{"formula": "a-GaZnO (Ga:Zn = 1:5)", "case": "O atom (bonded to 4 Zn; 3.87 Å from the defect) at interstitial H (charge +1; as a hydroxyl; nearest metals Zn at 2.3 Å, Zn at 2.3 Å, Zn at 2.4 Å, Zn at 2.6 Å and Zn at 2.9 Å)", "xc": "r²SCAN", "remark": "such values missed their lab check; a learned potential made the glass", "quadrupole coupling C_Q of ¹⁷O [MHz]": -1.82, "field-gradient asymmetry η": 0.75}